Computed values

[transition-state theory on PBEsol] one adsorbed hafnium atom at a step with a triangular microfacet (B type) on the (0001) surface of titanium (remark: the same calculation in r2SCAN+rVV10 missed its lab check on barriers; the adatom is metastable, as it's lower once it enters or rearranges the surface): rate per path of hopping along the step's foot (25 °C) = 2e+06 s⁻¹, rate per path of hopping along the step's foot (100 °C) = 3.1e+07 s⁻¹, rate per path of hopping along the step's foot (250 °C) = 6.9e+08 s⁻¹, rate per path of hopping along the step's foot (400 °C) = 3.9e+09 s⁻¹
[transition-state theory on RPBE with r2SCAN+rVV10's prefactor] lone Fe adatom at a square-microfaceted A step on Os(0001) (remark: the same calculation in r2SCAN+rVV10 missed its lab check on barriers): rate per path of hopping along the step's foot (25 °C) = 0.048 s⁻¹, rate per path of hopping along the step's foot (100 °C) = 33 s⁻¹, rate per path of hopping along the step's foot (250 °C) = 57000 s⁻¹, rate per path of hopping along the step's foot (400 °C) = 3.5e+06 s⁻¹
[transition-state theory on PBEsol with r2SCAN+rVV10's prefactor] lone In adatom at a square-microfaceted A step on Ag(111) (remark: the same calculation in r2SCAN+rVV10 missed its lab check on barriers): rate per path of hopping along the step's foot (25 °C) = 2.6e+08 s⁻¹, rate per path of hopping along the step's foot (100 °C) = 1.5e+09 s⁻¹, rate per path of hopping along the step's foot (250 °C) = 1.2e+10 s⁻¹, rate per path of hopping along the step's foot (400 °C) = 3.7e+10 s⁻¹
[transition-state theory on RPBE with PBEsol's prefactor] one adsorbed antimony atom at a step with a triangular microfacet (B type) on the (0001) surface of hafnium (remark: the same calculation in r2SCAN+rVV10 missed its lab check on barriers): rate per path of hopping along the step's foot (25 °C) = 1e+06 s⁻¹, rate per path of hopping along the step's foot (100 °C) = 1.9e+07 s⁻¹, rate per path of hopping along the step's foot (250 °C) = 5.2e+08 s⁻¹, rate per path of hopping along the step's foot (400 °C) = 3.3e+09 s⁻¹